DFT results

formula  symmetry  system  theory  remark  result  expt.
La2NiO6Sn  P2_1/c  -  r2SCAN+U  -  La rms displacement from equilibrium along a, ⟨u_a²⟩^(1/2), at 298 K 0.072 Å; b-axis RMS displacement of La at 298 K 0.074 Å; square root of the c-axis mean-square displacement (MSD) of La at 298 K 0.072 Å; Ni rms displacement from equilibrium along a, ⟨u_a²⟩^(1/2), at 298 K 0.066 Å; b-axis RMS displacement of Ni at 298 K 0.067 Å; square root of the c-axis mean-square displacement (MSD) of Ni at 298 K 0.065 Å  -
CaHfO8P2  C2/m  mobile electrons  HSE06+SOC  -  S (300 K, doping 1e+18 cm⁻³) -542 μV K⁻¹; S (300 K, doping 1e+19 cm⁻³) -345 μV K⁻¹; S (300 K, doping 1e+20 cm⁻³) -163 μV K⁻¹; S (300 K, doping 1e+21 cm⁻³) -60 μV K⁻¹  -
tungstic oxide (WO3)  Pbcm  -  r2SCAN  has imaginary modes  high-frequency relative permittivity 5.16; refr. index 2.27; linear birefringence 0.326; normal-incidence reflectance below the band gap 0.151; electronic polarisability 7.74 Å³ per formula unit; largest ω_LO among the polar modes 1060 cm-1  WO3 (P21/c): electronic permittivity 5 (300 K), refractive index 2.5 (single crystal, 298 K, mean of principal indices, modified Chaulnes method), size of the birefringence 0.42 (single crystal, 298 K, maximum birefringence, modified Chaulnes method)
GeO14Ti3Y4  R-3m  -  r2SCAN  -  square root of the c-axis mean-square displacement (MSD) of O at 298 K 0.072 Å; u_rms,⊥c(O, 298 K) 0.074 Å  -